| crystal | symmetry | case | theory | remark | result | measured |
|---|---|---|---|---|---|---|
| Pt2GeSi | P2_1/m | - | GGA-PBE | - | mean distance from Pt to its 10 nearest neighbours 2.742 Å | - |
| (001)-oriented CdO surface | Fm-3m | 4.7 Å thick layer | GGA-PBEsol | - | surface energy 0.68 J/m² | CdO (Fm-3m): mean surface energy 0.5 J/m² (rough surface enthalpy from heat of dissolution of powder, heat of solution calorimetry) |
| Pb7S5Te2 | P-1 | Cu atom occupying a Pb lattice site (next to 5 S and 1 Te), sublattice concentration 1/14 | WC | doubtful: it includes the strain energy of another functional's geometry | substitution energy 1.98 eV | - |
| AgLi5AlSn | R3m | Pb substituting for Ag, 1 in 4 | GGA-PBE | doubtful: it includes the strain energy of another functional's geometry | substitution energy 0.48 eV | - |
| Ni3TeP3Cl3 | R3 | sheet, 1 ML | PBE+D3(BJ) | - | mean distance to the nearest neighbour 2.248 Å; height between the outermost atoms 4.491 Å; lattice constant a 5.772 Å | - |
| B2CSe | R3m | sheet, 1 ML | HSE06@PBE | - | calculated band gap 1.46 eV | - |
| In3GaSe2S2 | P3m1 | neutral In interstitial, 32-atom cell, from the pure elements | PBE+D3(BJ) | - | formation energy 1.51 eV | - |
| (010)-oriented Pt4InSb surface | C2/m | 5.9 Å thick layer | GGA-PBEsol | - | surface energy 1.55 J/m² | - |
| Ta4Fe4BiSb3 | P-43m | - | rSCAN | - | volume 17.5 Å³ per atom | - |
| CuAu-ordered Ga2PAs | P-4m2 | Se substituting for As, 12.5% Se | GGA-PBEsol | - | lattice constant a 3.930 Å; lattice constant c 5.576 Å; mean distance from the doped site to its 4 nearest neighbours 2.532 Å; change in volume per atom 0.939 % | - |
| Nb3VS4Se4 | - | sheet | GGA-PBE | doubtful | work function 5.38 eV | - |
| (11-20)-oriented InBP2 surface | P3m1 | 5.5 Å thick layer | GGA-PBE | - | work function 4.93 eV | - |
| InGaAlAs3 | - | (010) film, thickness ≈ 10 Å, indexed as {100} in the underlying tetragonal cell, Sb substituted for the outermost As | PW91 | - | ionization potential 4.42 eV | - |
| RuNiAl2 | - | (110) film, about 10 Å thick, with Ti for the outermost Al | GGA-PBEsol | - | mean distance to the nearest neighbour 2.486 Å; height between the outermost atoms 8.443 Å; distance from a replaced site to the nearest atom of the rest of the film 2.513 Å | - |
| MnFeCo2 | Imm2 | (010) surface, 6.0 Å film | GGA-PBEsol | - | calculated band gap 0.00 eV | - |
| CSi5 | C2/m | - | DFT-LDA | - | density of states within about 0.4 eV of the Fermi level 0.084 states/eV per atom | - |
| MgRh6P4 | P-6m2 | As atom occupying a P lattice site (9-fold site), sublattice concentration 1/12 | GGA-PBE | - | density of states within about 0.4 eV of the Fermi level 0.446 states/eV per atom | - |
| YBi2SbS6 | Cm | sheet, 1 ML | PBE+D3(BJ) | - | cleavage energy 0.33 J/m² | - |
| AuAlSn2 | P-3m1 | (11-20) surface, 6.8 Å film | GGA-PBE | - | density of states within about 0.2 eV of the Fermi level 0.480 states/eV per atom | - |
| NbWN2I2 | Cm | sheet, 1 layer | DFT-LDA | doubtful: the cells may differ in a second way, such as a distortion that only some of them made, so their differences needn't come from the stated change | formation energy -0.47 eV per atom | - |
| CdI2-type MgI2 | - | sheet, 2-layer | LDA (VWN) | - | hole mass (harmonic mean over directions) 0.674 m_e | - |
| (10-10)-oriented Ti2CrN3 surface | P-3m1 | 10.3 Å thick layer | MACE-MPA-0 (machine-learned potential) | - | surface energy 2.44 J/m² | - |
| CsZnBr3 | P6_3/mmc | - | GGA-PBE | - | formation energy -1.34 eV per atom | - |
| MgCdS2 | P3m1 | Se atom occupying a S lattice site (next to 1 Cd and 3 Mg), sublattice concentration 1/18 | r²SCAN | - | lattice constant a 4.102 Å; lattice constant c 6.642 Å; mean distance from the doped site to its 4 nearest neighbours 2.583 Å; change in volume per atom 0.784 % | - |
| (11-20)-oriented hexagonal close-packed Pt surface | - | 5.5 Å thick layer | GGA-PBE | - | work function 5.60 eV | Pt (Fm-3m): work function 5.32 eV (effective work function) |
| LaMnSi | P4/nmm | - | GGA-PBEsol | - | volume 19.8 Å³ per atom | - |
| (110)-oriented NaCl surface | - | 9.9 Å thick layer | GGA-PBEsol | - | surface energy 0.36 J/m² | NaCl (Fm-3m): surface energy 0.3 J/m² (experimental) |
| GeSiO4 | Pmn21 | (100) surface, 4.2 Å film | GGA-PBEsol | - | electron affinity 6.92 eV | - |
| PbBrI | R3m | - | rev-vdW-DF2 | - | volume 39.3 Å³ per atom | - |
| LiNbO3 | C2/m | - | GGA-PBE | - | calculated band gap 3.64 eV | LiNbO3 (trigonal, R3c): band gap 4.2 eV (single crystal) |
| InGaAl2N4 | Cm | (010) surface, 8.1 Å film | HSE06@PBE | - | calculated band gap 2.62 eV | - |
| (100)-oriented Ge3Si2C surface | Imm2 | 7.3 Å thick layer | PET-MAD-S 1.6 (machine-learned potential) | - | surface energy 1.25 J/m² | - |